Simulation summary

DD-RSH-CAM predicts that K_As in arsenic triselenide (As2Se3) in C2/m (4i Wyckoff site, 3 Se neighbours, mean distance 2.47 Å) has a distance from the K atom to its nearest neighbour, Se (charge 0) of 3.09 Å, a displacement of the K atom from the lattice site (charge 0) of 0.53 Å, a distance from the K atom to its nearest neighbour, Se (charge -2) of 3.08 Å and a displacement of the K atom from the lattice site (charge -2) of 0.77 Å. r2SCAN+rVV10 predicts that K_Pb in rock salt lead selenide in Fm-3m has a distance from the K atom to its nearest neighbour, Se (charge -1) of 3.15 Å and a displacement of the K atom from the lattice site (charge -1) of 0.00 Å.